Calculated properties

compound & case & method & nearest-neighbor Cl-Rh distance (shortest) [Å] & Q$_{Bader}$ of solute Cl [e] & dilation normal to the GB plane relative to the clean GB [Å] \\
\hline
fcc Rh Σ5(001) twist GB with Cl solute & Rh-site substitution, solute areal density 1.38 nm⁻² & r2SCAN meta-GGA & 2.25 & -0.40 & 0.03 \\